compound; symmetry; system; theory; remark; result; measured
Ta5Sb4; I4/m; -; DFT-PBEsol; -; density of states within about 0.4 eV of the Fermi level 0.388 states/eV per atom; -
B1 indium monoarsenide; -; Se on the As site, 1 of 16 replaced; DFT-r2SCAN; doubtful; density of states within about 0.4 eV of the Fermi level 0.498 states/eV per atom; -
In4Al4S7I; P1; close pair; rMS-RPBEl; -; density of states within about 0.4 eV of the Fermi level 0.056 states/eV per atom; -
Mg2Sc2Ir4B; I4/mmm; Cd on the Mg site, 1 of 8 replaced; HSE12; -; density of states within about 0.4 eV of the Fermi level 0.165 states/eV per atom; -
AuAl7; Fm-3m; -; vdW-DF2; doubtful; density of states within about 0.4 eV of the Fermi level 0.414 states/eV per atom; -
URhAl; P-62m; -; DFT (LDA); -; "density of states within about 0.4 eV of the Fermi level 1.841 states/eV per atom; spin polarisation near the Fermi level 47.20 %; largest spin moment on one atom 1.424 μB"; ordered moment 0.94 μB (ZrNiAl type, for U, polarized neutron diffraction)
delafossite PdCoO2; -; Nb on the Pd site, 1 of 7 replaced; TM; -; density of states within about 0.4 eV of the Fermi level 0.307 states/eV per atom; -
PtTiAl3; P3m1; -; DFT (LDA); -; density of states within about 0.4 eV of the Fermi level 0.635 states/eV per atom; -
Zr5Sb3S; P6_3/mcm; Pb on the Sb site, 1 of 12 replaced; DFT-r2SCAN; -; density of states within about 0.4 eV of the Fermi level 0.534 states/eV per atom; -
Ru2InSn; P4/mmm; -; DFT-r2SCAN; -; density of states within about 0.4 eV of the Fermi level 0.488 states/eV per atom; -
VCu5Al2; Pmmm; -; HSE12; -; "density of states within about 0.4 eV of the Fermi level 0.145 states/eV per atom; largest spin moment on one atom 2.414 μB"; -
cubic perovskite strontium ferrate(IV); Pm-3m; neutral O interstitial, 35 atoms per supercell; DFT-r2SCAN; -; "density of states within about 0.4 eV of the Fermi level 0.178 states/eV per atom; spin polarisation near the Fermi level -2.90 %; net spin moment of the cell 27.14 μB; largest spin moment on one atom 3.343 μB"; -